Calculations on ordered In₀.₆Al₀.₄Sb₀.₆As₀.₄ (Cm) (+2% biaxial strain in the (001) plane, other dimensions held) with MACE-MPA-0 (machine-learned potential) yield an E(ε) − E(0) of 7.835 meV/atom and an avg. in-plane stress (+ = tension) of 1.973 GPa.
With BEEF-vdW, we obtain for Mn₂Ni₃ (I4/mmm) (remark: not the ground state; doubtful: it includes the strain energy of another functional's geometry) an E_form of -0.06 eV atom⁻¹.
Calculations on AgAu₃In₂Sn₃ (P3m1) with PET-OMat-S (machine-learned potential) yield a lowest zone-center optical phonon frequency (negative if imaginary) of 20.42 1/cm.
With DFT (r2SCAN), we obtain for ordered HgS₀.₂Te₀.₈ (Imm2) (+3% biaxial strain in the (010) plane) a longest Hg bond length in the first coordination shell of 2.887 Å and an ε_⊥ (normal to the (010) plane) of -2.519 %.
With PBEsol+SOC, we obtain for Al₇CoMoRu₂ (Cm) a magnetic moment of 0.14 μB per atom.
With optPBE-vdW, we obtain for CCr₂Ga MAX phase (-3% biaxial strain in the (0001) plane) a V/N of 10.8 Å³ per atom.
With PBEsol+D3(BJ), we obtain for BiI₆InNa₂ (R3) (+0.5% biaxial strain in the (0001) plane) a theoretical energy gap of 1.69 eV.
Calculations on Al₂MgSiZn (I4mm) (+3% uniaxial strain along [110]) with r2SCAN+D4 yield a V/N of 17.6 Å³ per atom.
Calculations on Be₂Cd₃Se₅ (Imm2) with DFT (PBEsol) yield an E_form of -0.61 eV atom⁻¹.
Calculations on HfPt₂S₂Se₄ (P3̄m1) with r2SCAN+D3(BJ) yield a V/N of 22.0 Å³ per atom.
Calculations on BaLa₂N₂ (I4/mmm) with PET-MAD-S 1.6 (machine-learned potential) yield a V/N of 25.5 Å³ per atom.
With DFT (PBEsol), we obtain for Pt2FeNi2Si2 (C2/m) (spins 120° spiral) a theoretical energy gap of 0.00 eV.
Calculations on AsFe₂I (R3m) (at 3 GPa) with rev-vdW-DF2 yield a relative change in volume ΔV/V_0 of -9.517 %.
With MACE-MPA-0 (machine-learned potential), we obtain for Co₂InY (P6₃/mmc) a Hill-averaged shear modulus G_H of 40.13 GPa, a Young's modulus (Voigt–Reuss–Hill average) of 105.1 GPa, a c11 of 145.9 GPa, a c12 of 65.94 GPa, a c13 of 65.85 GPa and a c33 of 138.8 GPa.
With mBEEF, we obtain for Sn4S3Te (Amm2) (+1.6% biaxial strain in the (100) plane) a theoretical E_g^dir of 0.178 eV.
Calculations on Fe₅Mn₂Pd₃ (P2/m) with AM05+SOC (remark: doubtful) yield a density of states N(E) averaged over approximately E_F ± 0.2 eV of 0.969 states/eV per atom, a maximum site-projected spin moment of 2.797 Bohr magnetons and a max. abs. orbital moment on a single atom of 0.055 Bohr magnetons.